silver titanium chromium sulfide Ag₂TiCrS₄ (P2/m, no. 10) by r²SCAN (remark: doubtful) => density of states within about 0.2 eV of the Fermi level 0.249 states/eV per atom, spin polarisation near the Fermi level -89.71 %, largest spin moment on one atom 2.735 μB
lanthanum magnesium zinc nitride La₂MgZnN (P4/mmm, no. 123) by rMS-RPBEl => density of states within about 0.2 eV of the Fermi level 0.736 states/eV per atom
hafnium niobium vanadium nitride Hf₂Nb₂VN₅ (P3m1, no. 156) by WC => density of states within about 0.2 eV of the Fermi level 0.359 states/eV per atom
FeCo2Ga (Fm-3m), +1.6% biaxial strain in the (001) plane by mBEEF => density of states within about 0.2 eV of the Fermi level 0.392 states/eV per atom, mean Fermi velocity 4.670 10⁵ m/s, spin polarisation near the Fermi level 1.15 %, largest spin moment on one atom 2.876 μB, energy relative to the unstrained cell 5.473 meV/atom, mean in-plane stress, positive in tension 4.426 GPa